DFT results

Within DFT (r2SCAN), I trapped at a vacancy of Ni in NiAl (Pm-3m) (I next to 8 Al and 6 Ni) is found to have a shortest I-Al distance of 2.71 Å, a shortest I-Ni distance of 2.90 Å and a distance of I from the nearest ideal Ni site (a vacated one) of 0.00 Å.